Calculated properties

* Li4CaSn4Te7 (P21/m): HSE calculated electronic band gap 0.82 eV
* Li4ZnTeO6 (C2): r²SCAN clamped-ion permittivity ε_∞ computed with the r2SCAN functional 3.32
* HfTcTi (#107): r²SCAN (remark: the magnetic order is undecided) largest atom-resolved magnetic moment 0.52 μB, magnetisation μ_0M 0.25 T, absolute spin polarisation at the Fermi level 27 %, ferromagnetic stabilization energy relative to the lowest competing magnetic order 0.0 meV per magnetic atom
* β-I2Zr: HSE calculated direct band gap 0.75 eV [experimental value: band gap 0.1 eV (β (WTe2 type), approximate, electrical)]
* GePt2SiTe2 (#4): r²SCAN magnetic moment 0.00 μB/atom
* rock-salt SSc (#225): r²SCAN E_f -2.11 eV/atom [experimental value: formation enthalpy -413 kJ/mol (NaCl type, 298 K)]
* GeLaPt (#109): r²SCAN r2SCAN electron-phonon resistivity at 300 K in the lowest-resistivity direction 117.97 uOhm cm, ratio of the largest to the smallest principal resistivity calculated with r2SCAN 1.06, phonon contribution to the resistivity at 77 K (Ziman formula, r2SCAN meta-GGA) 25.74 uOhm cm, temperature coefficient of the phonon-limited resistivity at 300 K in r2SCAN 0.343 % per K, Drude relaxation time at 300 K (r2SCAN) 4.4 fs, intraband plasma energy at the r2SCAN level 3.03 eV
* AgInS4Zr (#74), temperature: 300: Boltzmann equation in PET-MAD, on a structure that the potential relaxed and DFT didn't orientationally averaged κ_ph at T = 300 K from the BTE with MLIP force constants 1.23 W/m·K, κ_L along the highest-κ_L direction (BTE, MLIP, 300 K) 1.50 W/m·K, lattice contribution to the thermal conductivity at 300 K, minimized over direction (Boltzmann equation, ML interatomic potential) 0.94 W/m·K, ratio of largest to smallest principal lattice thermal conductivity at 300 K from the phonon Boltzmann equation with a machine-learnt potential 1.59, directionally averaged lattice thermal conductivity κ_L of the isotopically pure crystal at 300 K from the phonon BTE with an ML potential 1.23 W/m·K, average phonon broadening relative to mode frequency at 300 K from the BTE with a machine-learning force field 5.2 %
* AuCl3Rb (#12): r²SCAN+rVV10 with independent particles and HSE06's gap, where absorption reaches 1 per μm (remark: by direct transitions alone, 0.09 eV above the indirect gap) optical absorption edge taken at α = 1 μm⁻¹ 0.96 eV
* alpha-CdP2: r²SCAN+rVV10 with independent particles and HSE06's gap, at 589 nm double refraction at 589 nm (if that is longer than the direct-gap wavelength) 0.111, n at 589 nm (for ħω < direct E_g) 3.26
* monoclinic AlNbO4: r²SCAN average volume per atom 11.8 Å3/atom
* TiGe2O6 (Cmmm), temperature: 300, grain: 20: r²SCAN isotope-pure κ_ph at T = 300 K, averaged over directions (BTE, r2SCAN) 21.00 W/m·K, proportion of heat-carrying phonon scattering due to four-phonon interactions in an r2SCAN BTE calculation at 300 K 5 %, MFP below which phonons contribute 50% of κ_lat at 300 K (r²SCAN, BTE) 37.8 nm
* B2LaRu2 (#70): r²SCAN calculated electronic band gap 0.00 eV
* Br3I3Na (#1): a fit to the RPA's screening (on r²SCAN's bands) inverse screening length 1.12 Å⁻¹
* NbO4Tl3 (#217): r²SCAN calculated direct band gap 3.08 eV
* Ag3RbTe2 (#12): r²SCAN+rVV10 m*_DOS,e 0.18 m_0, smallest principal value of the conduction-band effective mass tensor 0.13 m_0, largest principal value of the conduction-band effective mass tensor 0.24 m_0, vertical energy gap from the conduction band edge to the next band up 0.83 eV, m*_DOS,h 1.65 m_0, effective hole mass m_h* along the direction of smallest mass 0.19 m_0
* GaNbRhTc (#216): r²SCAN E_f -0.55 eV/atom
* OSn (#14): r²SCAN+rVV10 E_f -1.41 eV/atom [experimental value: OSn (tetragonal, P4/nmm): formation enthalpy -286 kJ/mol]
* Ni4BeB4 (C2/m): PBEsol, at 300 K with vibrations vibrationally corrected PBEsol equilibrium volume at 300 K 7.90 Å3/atom
* YSiH (Cmcm): phonons alone in PBEsol, at 300 K electronic mean free path ℓ at T = 300 K 19.3 nm
* As4BaCu4Ra (#65): r²SCAN signed spin polarisation of the current (majority +, minority −) 0.0 %
* Ag2FeGaTe4 (P-4m2): r²SCAN+rVV10 (remark: or more) effective hole mass m_h* along the direction of largest mass 50 m_0
* H2O2Sr (#62): optB86b-vdW volumetric mass density 3.50 g/cm³, energy above the lowest-energy combination of other phases -46 meV per atom
* CdNa2P2Zn (#59): HSE calculated direct band gap 1.26 eV, volumetric mass density 3.64 g/cm³, energy above the lowest-energy combination of other phases 38 meV per atom